Computed values

Calculations on ruthenium diboride (space group Pmmn) with DFT (PBEsol) yield an energy of formation of -0.3 eV/atom.
Calculations on Mg₈LaSb₆ (magnesium lanthanum antimonide) (space group R3̄) with PET-OMat-S (machine-learned potential) yield an energy of formation of -0.5 eV/atom.
Calculations on Ba₂NiN₂ (barium nickel nitride) (space group I4/mmm) with SevenNet-0 (machine-learned potential) yield an energy of formation of -0.5 eV/atom.
Calculations on HfTaSi₂C₄ (space group P3m1) with HSE06 hybrid DFT (remark: doubtful: it includes the strain energy of another functional's geometry) yield an energy of formation of -0.1 eV/atom.